Computed values

* thermal ALD, film: CoAl, starting surface: CoAl(110), mixed Al/Co termination, pulse sequence: Co2(CO)8, AlH(CH3)2, doses: 10 Pa for 2 s then 100 Pa for 10 s, with 5 s purges: a mean-field microkinetic model on optB88-vdW//rev-vdW-DF2 (worse than guessing on published processes) (remark: this model missed its lab check; growth from the precursor alone may be false; the model has no sink for the precursor's carbon, so any that stays limits growth; unlimited, CVD-like growth from an endless supply of gas, off the film's composition, with solid C favoured) net per-cycle Al growth at 300 °C 110 atoms/nm², net per-cycle Co growth at 300 °C 310 atoms/nm², net per-cycle Co growth at 400 °C 11000 atoms/nm²